{"compound": "VNbS4", "space_group": "P-6m2", "system": "Ru substituting for Nb, 1 in 4", "method": "r²SCAN", "remark": "doubtful: it includes the strain energy of another functional's geometry", "substitution energy E_sub [eV]": 0.91}
{"compound": "(10-10)-oriented LiTlGe surface", "space_group": "P63mc, no. 186", "system": "7.8 Å slab", "method": "GGA-PBE", "near-Fermi-level density of states (DOS, window half-width ≈ 0.2 eV) [states/eV per atom]": 0.312}
{"compound": "LaIn", "space_group": "I4/mmm, no. 139", "method": "GGA-PBEsol", "near-Fermi-level density of states (DOS, window half-width ≈ 0.4 eV) [states/eV per atom]": 0.950}
{"compound": "(111)-oriented fluorite CaF2 surface", "system": "12.7 Å slab", "method": "GGA-PBE", "EA [eV]": 1.42}
{"compound": "Na4RuPtSb4", "space_group": "P-1, no. 2", "system": "neutral Pt-on-Na antisite defect (Pt_Na) (15-fold site), 30-atom supercell", "method": "GGA-PBE", "average nearest-neighbor outward relaxation at the defect site [Å]": -0.034, "maximum host-atom displacement Δr_max [Å]": 0.979}
{"compound": "ordered CdS0.5Se0.5", "space_group": "R-3m, no. 166", "system": "substitutional Br on the Se site (Br_Se), dopant: Br, 14.3%", "method": "GGA-PBE", "near-Fermi-level density of states (DOS, window half-width ≈ 0.4 eV) [states/eV per atom]": 0.076}
{"compound": "half-Heusler TiPtGe", "space_group": "F-43m", "system": "(110) surface, 4.2 Å film", "method": "DFT-LDA", "⟨dNN⟩ [Å]": 2.432, "distance between the top and bottom atomic planes of the slab [Å]": 2.234, "shortest interatomic distance [Å]": 2.375}
{"compound": "In4Al2N4AsP", "space_group": "Cm", "method": "MS2", "remark": "doubtful: it includes the strain energy of another functional's geometry", "ΔE_mix vs. Cm In2AlN2P and Cm In2AlN2As [meV/atom]": 3.825}
{"compound": "calcite-type FeBO3", "space_group": "R-3c, no. 167", "system": "substitutional Si on the B site (Si_B), dopant: Si, 12.5%", "method": "r²SCAN", "remark": "not the ground state", "total magnetic moment per cell [μ_B]": 39, "largest local magnetic moment (spin contribution) [μ_B]": 4.179}
{"compound": "(100)-oriented ordered Zr0.5Ti0.5Si surface", "space_group": "Pmn21, no. 31", "system": "5.6 Å slab", "method": "GGA-PBEsol", "⟨dNN⟩ [Å]": 2.484, "distance between the top and bottom atomic planes of the slab [Å]": 3.883, "shortest interatomic distance [Å]": 2.382}
{"compound": "ordered PbS0.5Se0.5", "space_group": "Cm, no. 8", "method": "GGA-PBE", "directional harmonic mean hole mass ⟨1/mh*⟩⁻¹ [m₀]": 0.403, "GH [GPa]": 16.17, "modulus of elasticity (Hill average) [GPa]": 40.71, "ν (Hill average)": 0.259, "aggregate compressional wave velocity VP [km s⁻¹]": 2.620, "aggregate shear-wave velocity VS [km s⁻¹]": 1.495}
{"compound": "(010)-oriented CdHgZn2S4 surface", "space_group": "Cm, no. 8", "system": "3.9 Å slab", "method": "r²SCAN", "computed direct band gap [eV]": 2.784}
{"compound": "tetragonal WSi2", "space_group": "I4/mmm", "system": "(110) surface, 11.4 Å film", "method": "DFT-LDA", "work function φ [eV]": 4.59, "experimental value": "WSi2 (I4/mmm): work function 4.7 eV (approximate mid-value of reported values)"}
{"compound": "(10-11)-oriented Pd2Cu3 surface", "space_group": "R-3m, no. 166", "system": "4.7 Å slab", "method": "GGA-PBE", "computed electronic band gap [eV]": 0.00}
{"compound": "HfZrO4", "space_group": "P21/m", "system": "(010) surface, 5.4 Å film", "method": "GGA-PBE", "⟨dNN⟩ [Å]": 2.066, "distance between the top and bottom atomic planes of the slab [Å]": 4.820, "shortest interatomic distance [Å]": 1.993}
{"compound": "1T-TiSe2", "system": "2D sheet, 2L", "method": "DFT-LDA", "near-Fermi-level density of states (DOS, window half-width ≈ 0.2 eV) [states/eV per atom]": 0.300}
{"compound": "CaC2", "space_group": "I4/mmm", "system": "neutral C vacancy, 48-atom cell, Ca-rich", "method": "r²SCAN", "energy of formation [eV]": 2.96}
{"compound": "(010)-oriented ordered Si0.5Ge0.5 surface", "space_group": "Amm2, no. 38", "system": "H-capped slab of thickness 9.9 Å", "method": "r²SCAN", "valence band maximum below the vacuum level [eV]": 4.63}
{"compound": "Sc3In3Y2N8", "space_group": "Pm, no. 6", "method": "optB88-vdW", "remark": "doubtful: it includes the strain energy of another functional's geometry", "enthalpy of formation [eV atom⁻¹]": -1.40}
{"compound": "GeSb2Te4", "space_group": "R3m, no. 160", "method": "r²SCAN+rVV10", "computed electronic band gap [eV]": 0.18}
{"compound": "ordered In0.5Ga0.5Te", "space_group": "P63mc, no. 186", "method": "HSE03", "computed electronic band gap [eV]": 0.50}
{"compound": "(010)-oriented Sn2Ge3SeTe4 surface", "space_group": "Cm, no. 8", "system": "8.5 Å slab", "method": "r²SCAN", "remark": "doubtful: it includes the strain energy of another functional's geometry", "surface energy per unit area [J/m2]": 0.17}
{"compound": "ordered AlP0.5As0.5", "space_group": "P-4m2, no. 115", "system": "neutral As vacancy (V_As), relative to the pure elements, supercell of 32 atoms", "method": "GGA-PBEsol", "energy of formation [eV]": 3.65}
{"compound": "hexagonal HfB2", "system": "neutral Hf vacancy (V_Hf), 24-atom supercell", "method": "r²SCAN", "average nearest-neighbor outward relaxation at the defect site [Å]": -0.006, "maximum host-atom displacement Δr_max [Å]": 0.018}